compound & space group & functional & result \\
\hline
Co$_2$Ni$_4$PdPt$_5$ & Imm2, No. 44 & PET-OMat-S (machine-learned potential) & shear modulus (Hill average) 89.21 GPa; Young's modulus (Hill average) 232.0 GPa; highest zone-centre vibration of the computed cell 234.2 cm⁻¹; Poisson's ratio (Hill average) 0.300; longitudinal speed of sound in a polycrystal 4.580 km/s; transverse speed of sound in a polycrystal 2.448 km/s \\
Hf2ZrNi4Si4 & Immm & vdW-DF-cx & density of states within about 0.4 eV of the Fermi level 0.379 states/eV per atom \\